Computed values

We ran HSE06 on the (010) surface of HfZrW2C4 (C2/m) (4.7 Å film) and found that its vacuum work function is 3.98 eV.
When a (010) slab of NiPd2Te6 (C2/m, No. 12) (6.0 Å film) is calculated with r2SCAN, the vacuum work function is 4.80 eV.
We ran r2SCAN on a (001) slab of Pt3Ti2 (Cmcm, No. 63) (4.6 Å film) and found that its vacuum work function is 4.50 eV.
When a (110) slab of AgW (Cmme, No. 67) (10.3 Å film) is calculated with WC, the vacuum work function is 4.46 eV.
When a (100) slab of Cu8P (I4/mmm, No. 139) (7.6 Å film) is calculated with HISS, the vacuum work function is 4.51 eV.
When a (110) slab of Al4Co5Ta (P4/mmm, No. 123) (7.9 Å film) is calculated with PBEsol, the vacuum work function is 4.73 eV.
We ran PBEsol on a thin (100)-oriented layer of In2CuPd8 (about 13 Å thick (on the ordered crystal's own axes), with Ag for the outermost In) and found that its vacuum work function is 4.78 eV.
When a thin (110)-oriented layer of InAgPtSc (about 12 Å thick, with Au for the outermost Ag) is calculated with HSE06, the vacuum work function is 4.22 eV.
We ran r²SCAN+SOC on a (10-10) slab of AlInPt4Y2 (P-3m1, No. 164) (11.5 Å film) and found that its vacuum work function is 3.75 eV.
When a (100) slab of CuNiZr4 (I422, No. 97) (13.1 Å film) is calculated with HSE06, the vacuum work function is 3.11 eV.
We ran r2SCAN on the (010) surface of Y2PdGa2 (C2/m) (8.6 Å film) and found that its vacuum work function is 3.57 eV.
We ran HSE03 on a (101) slab of Zn4Cu4Ca (I4/m, No. 87) (3.8 Å film) and found that its vacuum work function is 3.89 eV.
We ran PBEsol on a (11-20) slab of AlPtLa2 (R3m, No. 160) (13.6 Å film) and found that its vacuum work function is 3.33 eV.
When a (100) slab of Ga2Mg4Sr (Cmmm, No. 65) (9.0 Å film) is calculated with optB88-vdW, the vacuum work function is 3.52 eV.
We ran r2SCAN on a (100) slab of BiLaTe (Pnma, No. 62) (16.0 Å film) and found that its vacuum work function is 4.45 eV.
When a nanosheet of PtSe4 is calculated with N12, the vacuum work function is 4.67 eV.
When a (11-20) slab of AlHf2C MAX phase (6.5 Å film) is calculated with HSE06, the vacuum work function is 3.20 eV.
We ran r2SCAN on a (100) slab of CoRu3Sc4 (I4/mmm, No. 139) (8.9 Å film) and found that its vacuum work function is 3.99 eV.
When a (110) slab of In5Zr4Sc (P4/mmm, No. 123) (8.8 Å film) is calculated with LDA, the vacuum work function is 4.09 eV.
We ran rMS-RPBEl on a (100) slab of Al2La2Ge (Cmcm, No. 63) (6.1 Å film) (remark: doubtful: the cells may differ in a second way, such as a distortion that only some of them made, so their differences needn't come from the stated change) and found that its vacuum work function is 2.99 eV.
We ran PBEsol on a (010) slab of ordered TiTa0.5Nb1.5 (P-1, No. 2) (5.3 Å film) and found that its vacuum work function is 3.77 eV.
We ran r²SCAN+rVV10 on a (11-20) slab of Cu3YP2 (P-3m1, No. 164) (7.9 Å film) and found that its vacuum work function is 3.77 eV.
We ran PBEsol on a (11-20) slab of ZrHf2C2N (P3m1, No. 156) (9.8 Å film) and found that its vacuum work function is 3.43 eV.
We ran r2SCAN on the (11-20) surface of Co3Cu5 (R-3m) (4.9 Å film) and found that its vacuum work function is 4.40 eV.
We ran HSE06 on a (110) slab of AlInScY (F-43m, No. 216) (5.0 Å film) and found that its vacuum work function is 3.43 eV.
When a (010) slab of InAuMgCa (Cmc21, No. 36) (5.2 Å film) is calculated with r2SCAN, the vacuum work function is 2.87 eV.
We ran PBEsol on the (11-20) surface of HfTi3C2As2 (P3m1) (4.8 Å film) and found that its vacuum work function is 3.98 eV.
When a (101) slab of AuNb8 (I4/mmm, No. 139) (12.7 Å film) is calculated with PBEsol, the vacuum work function is 3.73 eV.
When the (001) surface of CoCu2 (P2/m) (12.3 Å film) is calculated with HSEsol, the vacuum work function is 4.94 eV.
When a (001) slab of potassium hexabromoosmate (C2/m, No. 12) (17.8 Å film) is calculated with vdW-DF-C09, the vacuum work function is 4.93 eV.
We ran PBEsol on a (001) slab of Sc2SbSe (Pmmn, No. 59) (13.8 Å film) and found that its vacuum work function is 4.51 eV.
When a (010) slab of Au9Ti (C2/m, No. 12) (6.0 Å film) is calculated with HSEsol, the vacuum work function is 4.98 eV.